First-principles data

trigonal Sr-Ag-Cu compound Sr₆AgCu (space group P3̄1c, No. 163), Cd at the Ag position, on 1 of 4 sublattice sites by DFT (r2SCAN) -> substitution energy 0.17 eV
monoclinic lead tin sulfide PbSn₃S₄ (space group Pm, No. 6), Br at the S position (site 3 of 4), on 1 of 16 sublattice sites by r2SCAN+SOC (remark: doubtful: it includes the strain energy of another functional's geometry) -> substitution energy 0.33 eV
MoNi2Si3 (space group Pmc21), Fe substituting for Mo, 1 in 4 by DFT (PBEsol) -> substitution energy 0.63 eV
hexagonal LaPt₆Ge₃Si (space group P6̄m2, No. 187), Al at the Pt position (11-fold site), on 1 of 18 sublattice sites by MACE-MPA-0 (machine-learned potential) -> substitution energy 0.45 eV